Computed values

| Formula | Symmetry | Case | Functional | Remark | Result |
|---|---|---|---|---|---|
| scheelite-type CaMoO₄ | #88 | Nb-for-Mo substitution (Nb_{Mo}), optimal growth conditions for forming the defect | r²SCAN with HSE06 band edges | further charges may be stable | E_form (E_F at midgap) 0.77 eV |
| Fr3Hg2F7 | I4/mmm | - | r2SCAN | - | V_zz at the Hg nucleus -6.85 ×10²¹ V/m²; Hg-site field-gradient asymmetry parameter 0.00; magnitude of C_Q(Hg) 64.1 MHz; highest Hg NQR frequency 32.1 MHz |
| monolayer BiOI stacked on monolayer GeI₂ | - | - | r²SCAN+rVV10 | - | interface dipole 0.007 eV |
| Ba4AsSe2 | Cmcm | - | HSE06 | - | calculated E_gap 0.2 eV |
| monoclinic intermetallic Ba₄PdAu₂ | #12 | - | r2SCAN | - | magnitude of C_Q(Au) 4.77 MHz; highest Au NQR frequency 2.67 MHz |
| monoclinic lithium silver neptunium selenide Li₂AgNpSe₄ | #10 | - | r2SCAN | - | formation energy -1.1 eV per atom |
| orthorhombic magnesium niobium oxide Mg₃Nb₂O₈ | #64 | Ti-for-Nb substitution (Ti_{Nb}), optimal growth conditions for forming the defect | r²SCAN with HSE06 band edges | - | E_form (E_F at midgap) 0.28 eV |
| Cd3Te2Se | Cc | - | r²SCAN+rVV10 and r²SCAN | - | hole polaron effective mass 0.59 mₑ |